First-principles data

Sc4Au3Ge (R-3m), neutral Au vacancy (next to 6 Au and 8 Sc), 32-site supercell / HSE06 / density of states N(E) averaged over approximately E_F ± 0.4 eV: 0.483 states/eV per atom
Zr4Co7Ge6 (Im-3m), Al-on-Co substitution (6-fold site), 1/14 substitution / r2SCAN / density of states N(E) averaged over approximately E_F ± 0.4 eV: 0.625 states/eV per atom
TiMo5PtAl (Pmm2), neutral Ti-on-Al antisite defect, 32-site supercell / r2SCAN+SOC / density of states N(E) averaged over approximately E_F ± 0.4 eV: 0.856 states/eV per atom
Ca3Rh8In (Cm), neutral Ca vacancy (next to 3 Ca, 1 In and 12 Rh), 36-atom cell / HSE06 / density of states N(E) averaged over approximately E_F ± 0.4 eV: 0.586 states/eV per atom
YAuGa6 (P4/mmm), neutral Au vacancy, 32-site supercell / PBEsol / density of states N(E) averaged over approximately E_F ± 0.4 eV: 0.288 states/eV per atom
HfZrCoSi2 (C2/m), neutral Co-on-Hf antisite defect, 30-site supercell / r2SCAN (remark: doubtful: the cells may be in different spin or electronic states, so their differences needn't come from the stated change) / density of states N(E) averaged over approximately E_F ± 0.4 eV: 0.500 states/eV per atom
Ti5TaAl2C4 (P-3m1), neutral Ti vacancy (site 3 of 3), 48-site supercell / HSE06 / density of states N(E) averaged over approximately E_F ± 0.4 eV: 0.284 states/eV per atom
TiPt6Ga (P4/mmm), neutral Ga-on-Pt antisite defect (next to 2 Ga, 8 Pt and 2 Ti), 32-site supercell / r2SCAN+SOC / density of states N(E) averaged over approximately E_F ± 0.4 eV: 0.341 states/eV per atom